Within r²SCAN+rVV10 with HSE06 band edges, AlGaN2(100) [wurtzite (11-20)]/BaSnF6(10-10) is found to have a valence-band edge of AlGaN2 above that of BaSnF6 of 5.81 eV and a conduction-band edge of AlGaN2 above that of BaSnF6 of 2.45 eV.
Te3SeO8(001)/LaOF(100) was studied in r²SCAN+rVV10 with HSE06 band edges, where its valence-band edge of Te3SeO8 above that of LaOF equals 0.24 eV and its conduction-band edge of Te3SeO8 above that of LaOF equals -2.24 eV.
P21/c La2SiO5(010) on Fm-3m KBr(100) was studied in r²SCAN+rVV10, where its work of separation equals 0.67 J m-2, its shortest interatomic distance across the interface equals 2.58 Å and its interfacial dipole equals 0.36 eV.
Within HSE06, tin replacing silicon at the sevenfold interface between CoSi2(001) and Si(001) (1.69×10¹⁴ cm⁻²) (remark: the contact is strongly strained; a lone dopant may differ; an idealized interface; the same calculation in r2SCAN failed its lab check) is found to have an energy of the substitutional solute deep inside the Si region, relative to the primary interface site of 0.23 eV, an energy for Si-site substitution in the third atomic layer of Si with respect to the main interfacial site of 0.15 eV, a solute energy relative to the main interface site (substituted for Si, second atomic layer on the CoSi2 side) of 0.00 eV and a site energy when replacing silicon in the interior of CoSi2, with the main interface site taken as zero of 1.02 eV.
KNb0.25Sb0.75O3/K0.5Ag0.5NbO3 on KNb0.25Sb0.75O3(001) was studied in a dielectric-dependent hybrid + SOC (remark: this method failed a lab check: barrier for electrons), where its conduction-band edge of K0.5Ag0.5NbO3 above that of KNb0.25Sb0.75O3 equals 0.210 eV.
Co(0001) deposited on rock salt-structured LiCl(110) was studied in r²SCAN+rVV10 (remark: this method failed a lab check: a work of adhesion's change between two substrates), where its work of separation equals 0.64 J m-2, its effective work of adhesion min(W_sep, 2γ_metal) equals 0.64 J m-2 and its equilibrium wetting angle θ_eq equals 138 °.
Within r²SCAN+rVV10, P4/mbm Hf3Si2(100) on P63/m Nb3Te4(10-10) is found to have a work of separation of 2.20 J m-2, a shortest interatomic distance across the interface of 2.70 Å and a ΔΦ (Hf3Si2 relative to Nb3Te4) of -0.18 eV.
F-43m GaAs(110) on Fd-3m Si(110) was studied in r²SCAN+rVV10 with HSE06 band edges, where its valence-band edge of GaAs above that of Si equals 0.17 eV. Measurements on the interface of Si with GaAs find a valence band offset of 0.05 eV (Si's edge is the higher, Si overlayer on f substrate, photoemission).
Within r²SCAN+rVV10, CaSe(100)/SrZn2P2(0001) is found to have a work of separation of 0.57 J m-2, a shortest interatomic distance across the interface of 2.67 Å and an interfacial dipole of -0.93 eV.
P63/mmc Nb2AlC(0001) on P-4m2 AlInP2(112) [zincblende (110)] was studied in r²SCAN+rVV10 (remark: this method failed a lab check: work of separation), where its work of separation equals 3.13 J m-2.
WN(10-10)/Sr2Ta2O7(010) was studied in r²SCAN+rVV10 (remark: this method failed a lab check: work of separation), where its work of separation equals 1.27 J m-2.
Within HSE06 + SOC, the GaN/In0.125Al0.5625Ga0.3125N interface, coherently strained to (0001)-oriented GaN is found to have a conduction-band edge of In0.125Al0.5625Ga0.3125N above that of GaN of 0.235 eV, a calculated band gap E_g of GaN of 3.223 eV and a calculated band gap E_g of In0.125Al0.5625Ga0.3125N of 3.778 eV.